DFT results

r²SCAN predicts that the zirconium niobium nitride ZrNbN2 [P4/mmm, No. 123] (+1.12% shear deformation between [110] and [001]) has a density of states within about 0.2 eV of the Fermi level of 0.442 states/eV per atom, a mean Fermi velocity of 8.391 10⁵ m/s, an energy relative to the unstrained cell of 0.434 meV/atom and a shear stress of 1.149 GPa.
optB88-vdW predicts that the Ag-La-Cu compound AgLaCu [P4/nmm, No. 129] (in the unit cell of MgLaCu) has a density of states within about 0.2 eV of the Fermi level of 0.913 states/eV per atom.
r²SCAN predicts that La2Co2O3S2 [I4/mmm] (remark: not the ground state) has a density of states within about 0.2 eV of the Fermi level of 0.214 states/eV per atom, a spin polarisation near the Fermi level of -99.17 % and a largest spin moment on one atom of 2.504 μB.
SCAN gives ZrAlSe [P4/nmm] (on the lattice of ZrGaSe) a density of states within about 0.2 eV of the Fermi level of 0.470 states/eV per atom.
GGA-PBEsol predicts that the La-Au-Ag-Ga compound LaAu2AgGa2 [P-3m1, No. 164] has a density of states within about 0.2 eV of the Fermi level of 0.527 states/eV per atom, a shear modulus (Hill average) of 33.49 GPa, a Young's modulus (Hill average) of 90.37 GPa, an elastic constant C11 of 173.9 GPa, an elastic constant C12 of 97.63 GPa and an elastic constant C13 of 68.23 GPa.
GGA-PBEsol predicts that the Sr-La-Zn-Ga compound SrLaZn2Ga2 [P-3m1, No. 164] has a density of states within about 0.2 eV of the Fermi level of 0.442 states/eV per atom, a shear modulus (Hill average) of 33.51 GPa, a Young's modulus (Hill average) of 82.17 GPa, an elastic constant C11 of 121.4 GPa, an elastic constant C12 of 14.68 GPa and an elastic constant C13 of 33.70 GPa.
rVV10 gives HfTiSe2Te2 [P3m1] (-2% biaxial strain in the (0001) plane) a density of states within about 0.2 eV of the Fermi level of 0.367 states/eV per atom, an energy relative to the unstrained cell of 6.354 meV/atom and a mean in-plane stress, positive in tension of -1.983 GPa.
HSE gives the Mo-Pt compound MoPt2 [I4/mmm, No. 139] a density of states within about 0.2 eV of the Fermi level of 0.303 states/eV per atom and a mean Fermi velocity of 3.216 10⁵ m/s.
LDA (VWN) predicts that Pt7Cu [Fm-3m] has a density of states within about 0.2 eV of the Fermi level of 1.214 states/eV per atom.
r²SCAN predicts that the calcium scandium carbide Ca2ScC3 [Immm, No. 71] has a density of states within about 0.2 eV of the Fermi level of 0.316 states/eV per atom, a Drude plasma energy (mean over directions) of 3.134 eV and a resistivity times mean free path, ρλ (mean over directions) of 23.88 10⁻¹⁶ Ω m².
r²SCAN predicts that Sr2Zn3Al5 [P-4m2] (remark: doubtful) has a density of states within about 0.2 eV of the Fermi level of 0.297 states/eV per atom.
HSE gives the Ta-Pd compound Ta2Pd [Fmmm, No. 69] a density of states within about 0.2 eV of the Fermi level of 0.682 states/eV per atom, a mean Fermi velocity of 5.093 10⁵ m/s, a shear modulus (Hill average) of 58.26 GPa, a Young's modulus (Hill average) of 160.1 GPa, a Poisson's ratio (Hill average) of 0.374 and a longitudinal speed of sound in a polycrystal of 4.321 km/s.
WC predicts that WRu2Ni [P4/mmm] (+1% uniaxial strain along [001]) has a density of states within about 0.2 eV of the Fermi level of 0.614 states/eV per atom and a mean Fermi velocity of 4.448 10⁵ m/s.
rev-vdW-DF2 predicts that Ge2Te3 [R-3m, No. 166] has a density of states within about 0.2 eV of the Fermi level of 0.607 states/eV per atom.
HSE predicts that Mo3S2Se4 [P-3m1] has a density of states within about 0.2 eV of the Fermi level of 0.313 states/eV per atom.
r²SCAN gives the hafnium zirconium molybdenum nitride HfZr2MoN4 [I4/mmm, No. 139] a density of states within about 0.2 eV of the Fermi level of 0.515 states/eV per atom.
HSE gives the Mg-Sc-Pb compound Mg2ScPb [P4/mmm, No. 123] a density of states within about 0.2 eV of the Fermi level of 0.311 states/eV per atom, a mean Fermi velocity of 7.723 10⁵ m/s, a shear modulus (Hill average) of 39.63 GPa, a Young's modulus (Hill average) of 95.63 GPa, an elastic constant C11 of 104.0 GPa and an elastic constant C12 of 44.90 GPa.
GGA-PBEsol gives the Ta-Nb-Mo-Co compound TaNb2MoCo2 [Fmm2, No. 42] a density of states within about 0.2 eV of the Fermi level of 0.944 states/eV per atom, a shear modulus (Hill average) of 84.87 GPa, a Young's modulus (Hill average) of 227.6 GPa, a Drude plasma energy (mean over directions) of 3.125 eV, a resistivity times mean free path, ρλ (mean over directions) of 13.78 10⁻¹⁶ Ω m² and a Poisson's ratio (Hill average) of 0.341.
HSE gives the Ca-Ni-Al compound CaNi3Al2 [P6/mmm, No. 191] (pressure: 4 GPa) (remark: doubtful) a density of states within about 0.2 eV of the Fermi level of 0.228 states/eV per atom.
HSE12s predicts that Ta2CSe2 [R-3m, No. 166] has a density of states within about 0.2 eV of the Fermi level of 0.198 states/eV per atom.
HSE gives Ca2CuS3 [Immm] a density of states within about 0.2 eV of the Fermi level of 0.090 states/eV per atom.
HSE gives V4Cu2CN [P-3m1, No. 164] a density of states within about 0.2 eV of the Fermi level of 0.571 states/eV per atom.
r²SCAN predicts that Y4ZrCu [P4/mmm] has a density of states within about 0.2 eV of the Fermi level of 1.116 states/eV per atom, a Drude plasma energy (mean over directions) of 2.703 eV, a Drude plasma energy (in the basal plane) of 3.153 eV, a Drude plasma energy (along c) of 1.428 eV, a resistivity times mean free path, ρλ (mean over directions) of 19.78 10⁻¹⁶ Ω m² and a resistivity times mean free path, ρλ (in the basal plane) of 14.79 10⁻¹⁶ Ω m².
LAK gives Ca2PdSi [Amm2] a density of states within about 0.2 eV of the Fermi level of 0.516 states/eV per atom and a mean Fermi velocity of 4.290 10⁵ m/s.